{"formula": "3R β-CuSCN", "sg": "R3m", "xc": "r2SCAN", "root-mean-square displacement of sulfur along the c axis at 298 K [Å]": 0.098, "√⟨u_⊥c²⟩ of S at 298 K [Å]": 0.129}
{"formula": "Li3LaY2Se6", "sg": "C2/m", "xc": "r2SCAN", "r.m.s. amplitude of vibration of lithium parallel to the a axis at 298 K [Å]": 0.239, "rms displacement of Li along the b axis at 298 K [Å]": 0.245, "root-mean-square displacement of lithium along the c axis at 298 K [Å]": 0.204, "r.m.s. amplitude of vibration of lanthanum parallel to the a axis at 298 K [Å]": 0.092, "rms displacement of La along the b axis at 298 K [Å]": 0.091, "root-mean-square displacement of lanthanum along the c axis at 298 K [Å]": 0.126}
{"formula": "C3H6LiO7P", "sg": "P-1", "xc": "r²SCAN+rVV10", "r.m.s. amplitude of vibration of oxygen parallel to the a axis at 298 K [Å]": 0.153, "rms displacement of O along the b axis at 298 K [Å]": 0.132, "root-mean-square displacement of oxygen along the c axis at 298 K [Å]": 0.172}
{"formula": "LiIn(CN2)2", "sg": "Pbcn", "xc": "r2SCAN", "r.m.s. amplitude of vibration of carbon parallel to the a axis at 298 K [Å]": 0.087, "rms displacement of C along the b axis at 298 K [Å]": 0.101, "root-mean-square displacement of carbon along the c axis at 298 K [Å]": 0.099, "r.m.s. amplitude of vibration of nitrogen parallel to the a axis at 298 K [Å]": 0.090, "rms displacement of N along the b axis at 298 K [Å]": 0.124, "root-mean-square displacement of nitrogen along the c axis at 298 K [Å]": 0.123}
{"formula": "Fe3B7O14", "sg": "Cc", "xc": "r²SCAN+U", "r.m.s. amplitude of vibration of iron parallel to the a axis at 298 K [Å]": 0.067, "rms displacement of Fe along the b axis at 298 K [Å]": 0.066, "root-mean-square displacement of iron along the c axis at 298 K [Å]": 0.071, "r.m.s. amplitude of vibration of boron parallel to the a axis at 298 K [Å]": 0.059, "rms displacement of B along the b axis at 298 K [Å]": 0.059, "root-mean-square displacement of boron along the c axis at 298 K [Å]": 0.063}
{"formula": "CsPO2S", "sg": "P-1", "xc": "r²SCAN+rVV10", "r.m.s. amplitude of vibration of cesium parallel to the a axis at 298 K [Å]": 0.171, "rms displacement of Cs along the b axis at 298 K [Å]": 0.180, "root-mean-square displacement of cesium along the c axis at 298 K [Å]": 0.180, "r.m.s. amplitude of vibration of phosphorus parallel to the a axis at 298 K [Å]": 0.140, "rms displacement of P along the b axis at 298 K [Å]": 0.139, "root-mean-square displacement of phosphorus along the c axis at 298 K [Å]": 0.139}
{"formula": "EuCuTeO6", "sg": "P-31c", "xc": "r2SCAN", "root-mean-square displacement of oxygen along the c axis at 298 K [Å]": 0.088, "√⟨u_⊥c²⟩ of O at 298 K [Å]": 0.082}
{"formula": "Sc4N2Se3", "sg": "C2/m", "xc": "r2SCAN", "r.m.s. amplitude of vibration of scandium parallel to the a axis at 298 K [Å]": 0.079, "rms displacement of Sc along the b axis at 298 K [Å]": 0.074, "root-mean-square displacement of scandium along the c axis at 298 K [Å]": 0.077, "r.m.s. amplitude of vibration of nitrogen parallel to the a axis at 298 K [Å]": 0.086, "rms displacement of N along the b axis at 298 K [Å]": 0.076, "root-mean-square displacement of nitrogen along the c axis at 298 K [Å]": 0.080}
{"formula": "LaBiO3", "sg": "Pnma", "xc": "r2SCAN", "r.m.s. amplitude of vibration of lanthanum parallel to the a axis at 298 K [Å]": 0.084, "rms displacement of La along the b axis at 298 K [Å]": 0.083, "root-mean-square displacement of lanthanum along the c axis at 298 K [Å]": 0.085, "r.m.s. amplitude of vibration of bismuth parallel to the a axis at 298 K [Å]": 0.083, "rms displacement of Bi along the b axis at 298 K [Å]": 0.109, "root-mean-square displacement of bismuth along the c axis at 298 K [Å]": 0.080}
{"formula": "CaFe2(P2O7)2", "sg": "P-1", "xc": "r²SCAN+U", "r.m.s. amplitude of vibration of phosphorus parallel to the a axis at 298 K [Å]": 0.070, "rms displacement of P along the b axis at 298 K [Å]": 0.069, "root-mean-square displacement of phosphorus along the c axis at 298 K [Å]": 0.075, "r.m.s. amplitude of vibration of oxygen parallel to the a axis at 298 K [Å]": 0.096, "rms displacement of O along the b axis at 298 K [Å]": 0.098, "root-mean-square displacement of oxygen along the c axis at 298 K [Å]": 0.097}
{"formula": "SmCuS2", "sg": "P2_1/c", "xc": "r2SCAN", "r.m.s. amplitude of vibration of samarium parallel to the a axis at 298 K [Å]": 0.085, "rms displacement of Sm along the b axis at 298 K [Å]": 0.076, "root-mean-square displacement of samarium along the c axis at 298 K [Å]": 0.083, "r.m.s. amplitude of vibration of copper parallel to the a axis at 298 K [Å]": 0.108, "rms displacement of Cu along the b axis at 298 K [Å]": 0.120, "root-mean-square displacement of copper along the c axis at 298 K [Å]": 0.128}
{"formula": "ErZnAsO", "sg": "P4/nmm", "xc": "r2SCAN", "root-mean-square displacement of oxygen along the c axis at 298 K [Å]": 0.091, "√⟨u_⊥c²⟩ of O at 298 K [Å]": 0.074}
{"formula": "NpBr3", "sg": "P6_3/m", "xc": "r²SCAN+rVV10", "root-mean-square displacement of neptunium along the c axis at 298 K [Å]": 0.090, "√⟨u_⊥c²⟩ of Np at 298 K [Å]": 0.107, "root-mean-square displacement of bromine along the c axis at 298 K [Å]": 0.109, "√⟨u_⊥c²⟩ of Br at 298 K [Å]": 0.111}
{"formula": "KLaPdO3", "sg": "C2/m", "xc": "r2SCAN", "r.m.s. amplitude of vibration of potassium parallel to the a axis at 298 K [Å]": 0.107, "rms displacement of K along the b axis at 298 K [Å]": 0.127, "root-mean-square displacement of potassium along the c axis at 298 K [Å]": 0.107, "r.m.s. amplitude of vibration of lanthanum parallel to the a axis at 298 K [Å]": 0.064, "rms displacement of La along the b axis at 298 K [Å]": 0.070, "root-mean-square displacement of lanthanum along the c axis at 298 K [Å]": 0.093}
{"formula": "ZnIrTaO6", "sg": "P42nm", "xc": "r2SCAN", "root-mean-square displacement of oxygen along the c axis at 298 K [Å]": 0.070, "√⟨u_⊥c²⟩ of O at 298 K [Å]": 0.078}
{"formula": "CaLa2B10O19", "sg": "C2", "xc": "r2SCAN", "r.m.s. amplitude of vibration of boron parallel to the a axis at 298 K [Å]": 0.069, "rms displacement of B along the b axis at 298 K [Å]": 0.071, "root-mean-square displacement of boron along the c axis at 298 K [Å]": 0.074, "r.m.s. amplitude of vibration of oxygen parallel to the a axis at 298 K [Å]": 0.077, "rms displacement of O along the b axis at 298 K [Å]": 0.085, "root-mean-square displacement of oxygen along the c axis at 298 K [Å]": 0.084}
{"formula": "CrSnMoO6", "sg": "P4_2nm", "xc": "r²SCAN+U", "root-mean-square displacement of chromium along the c axis at 298 K [Å]": 0.050, "√⟨u_⊥c²⟩ of Cr at 298 K [Å]": 0.055, "root-mean-square displacement of tin along the c axis at 298 K [Å]": 0.050, "√⟨u_⊥c²⟩ of Sn at 298 K [Å]": 0.056, "root-mean-square displacement of molybdenum along the c axis at 298 K [Å]": 0.048, "√⟨u_⊥c²⟩ of Mo at 298 K [Å]": 0.053}
{"formula": "CaSn2F6", "sg": "C2/c", "xc": "r2SCAN", "r.m.s. amplitude of vibration of fluorine parallel to the a axis at 298 K [Å]": 0.137, "rms displacement of F along the b axis at 298 K [Å]": 0.155, "root-mean-square displacement of fluorine along the c axis at 298 K [Å]": 0.144}
{"formula": "FeAsP", "sg": "Pmn2_1", "xc": "r2SCAN", "r.m.s. amplitude of vibration of phosphorus parallel to the a axis at 298 K [Å]": 0.063, "rms displacement of P along the b axis at 298 K [Å]": 0.055, "root-mean-square displacement of phosphorus along the c axis at 298 K [Å]": 0.057}
{"formula": "Tm(SO4)(OH)", "sg": "P2_1/c", "xc": "r2SCAN", "r.m.s. amplitude of vibration of thulium parallel to the a axis at 298 K [Å]": 0.071, "rms displacement of Tm along the b axis at 298 K [Å]": 0.077, "root-mean-square displacement of thulium along the c axis at 298 K [Å]": 0.067, "r.m.s. amplitude of vibration of hydrogen parallel to the a axis at 298 K [Å]": 0.160, "rms displacement of H along the b axis at 298 K [Å]": 0.133, "root-mean-square displacement of hydrogen along the c axis at 298 K [Å]": 0.165}
{"formula": "Ti2Pt2InSb", "sg": "I-42d", "xc": "r2SCAN", "root-mean-square displacement of antimony along the c axis at 298 K [Å]": 0.069, "√⟨u_⊥c²⟩ of Sb at 298 K [Å]": 0.068}
{"formula": "K2B2S7", "sg": "C2/c", "xc": "r2SCAN", "r.m.s. amplitude of vibration of sulfur parallel to the a axis at 298 K [Å]": 0.143, "rms displacement of S along the b axis at 298 K [Å]": 0.145, "root-mean-square displacement of sulfur along the c axis at 298 K [Å]": 0.146}
{"formula": "MgFe(SeO4)2", "sg": "I-4m2", "xc": "r²SCAN+U", "root-mean-square displacement of magnesium along the c axis at 298 K [Å]": 0.103, "√⟨u_⊥c²⟩ of Mg at 298 K [Å]": 0.114, "root-mean-square displacement of iron along the c axis at 298 K [Å]": 0.091, "√⟨u_⊥c²⟩ of Fe at 298 K [Å]": 0.098, "root-mean-square displacement of selenium along the c axis at 298 K [Å]": 0.077, "√⟨u_⊥c²⟩ of Se at 298 K [Å]": 0.089}
{"formula": "SnGe2O4", "sg": "P4_2/mbc", "xc": "r2SCAN", "root-mean-square displacement of tin along the c axis at 298 K [Å]": 0.058, "√⟨u_⊥c²⟩ of Sn at 298 K [Å]": 0.082, "root-mean-square displacement of germanium along the c axis at 298 K [Å]": 0.094, "√⟨u_⊥c²⟩ of Ge at 298 K [Å]": 0.089, "root-mean-square displacement of oxygen along the c axis at 298 K [Å]": 0.082, "√⟨u_⊥c²⟩ of O at 298 K [Å]": 0.101}